Simulation summary

With the study of doping limits (r2SCAN, against HSE06's band edges), we obtain for PbSbO2I in I4mm, No. 107 an E_CBM − E_pin for n-type doping of 1.62 eV and a Fermi-level limit for hole doping, measured upward from the top of the valence band of 1.22 eV. Calculations on orthorhombic NaTaO3 in Pnma, No. 62 with the study of doping limits (r2SCAN, against HSE06's band edges) yield an E_CBM − E_pin for n-type doping of -0.65 eV. With the study of doping limits (r2SCAN, against HSE06's band edges), we obtain for the potassium cerium oxide K2CeO3 in C2/m, No. 12 an E_CBM − E_pin for n-type doping of -0.05 eV. Calculations on Sr3Zr2O7 in Cmc21 with the study of doping limits (r2SCAN, against HSE06's band edges) yield an E_CBM − E_pin for n-type doping of -0.15 eV and a Fermi-level limit for hole doping, measured upward from the top of the valence band of 1.15 eV. Calculations on MgSnP2 in I-42d with the study of doping limits (r2SCAN, against HSE06's band edges) yield an E_CBM − E_pin for n-type doping of 0.178 eV and a Fermi-level limit for hole doping, measured upward from the top of the valence band of 0.65 eV. Calculations on BiAuO2 in P21/m with the study of doping limits (r2SCAN+rVV10, against HSE06's band edges) yield an E_CBM − E_pin for n-type doping of 0.32 eV and a Fermi-level limit for hole doping, measured upward from the top of the valence band of -0.22 eV.